compound	symmetry	theory	result	expt.
Cs8Cu6MnF30	Fm-3m	r2SCAN+U	density 2.01 g/cm³; energy above competing phases 103 meV/atom	-
monoclinic GeTeS	P2$_{1}$/c	r2SCAN+rVV10	density 4.42 g/cm³; energy above competing phases 4 meV/atom; cohesive energy 3.43 eV/atom	GeTeS (α): density = 5.1 g/cm³
CuFeRh2O5	P-6m2	r2SCAN+U	density 6.61 g/cm³; energy above competing phases 35 meV/atom	-
hexagonal Ba$_{2}$NdTi$_{3}$H$_{3}$O$_{6}$	P6$_{3}$/mmc	r²SCAN	density 5.76 g/cm³; energy above competing phases 61 meV/atom; states at Fermi level 0.18 per eV per atom	-
Ta3C	P21/m	r²SCAN	density 15.30 g/cm³; energy above competing phases 113 meV/atom; cohesive energy 8.28 eV/atom; states at Fermi level 0.52 per eV per atom	-
monoclinic Ca$_{5}$VP$_{4}$	P2$_{1}$/m	r²SCAN	density 2.60 g/cm³; energy above competing phases 187 meV/atom; cohesive energy 3.95 eV/atom	-
monoclinic Nb$_{2}$PdSn$_{2}$	C2/m	r²SCAN	density 8.89 g/cm³; energy above competing phases 59 meV/atom; cohesive energy 4.96 eV/atom; states at Fermi level 0.55 per eV per atom	-
monoclinic La$_{3}$As$_{4}$	P2$_{1}$/m	r2SCAN+rVV10	density 6.12 g/cm³; energy above competing phases 77 meV/atom; cohesive energy 5.07 eV/atom; states at Fermi level 0.28 per eV per atom	-
HfTiO4	I41/a	r²SCAN	density 7.57 g/cm³; energy above competing phases 19 meV/atom; cohesive energy 7.28 eV/atom	HfTiO4 (Pbcn): density = 7.21 g/cm³
monoclinic YCrSiO$_{5}$	C2/c	r²SCAN	density 4.63 g/cm³; cohesive energy 6.43 eV/atom	-
orthorhombic Al$_{6}$Ge	Amm2	r²SCAN	density 3.24 g/cm³; energy above competing phases 13 meV/atom; states at Fermi level 0.31 per eV per atom	-
La3Au5Si2	P4/mmm	r²SCAN	density 10.20 g/cm³; energy above competing phases 230 meV/atom; cohesive energy 4.47 eV/atom; states at Fermi level 0.65 per eV per atom	-